[DFT-HSE06] CaY2Cu [P4/mmm, No. 123] (remark: doubtful: it includes the strain energy of another functional's geometry): formation energy = -0.07 eV atom⁻¹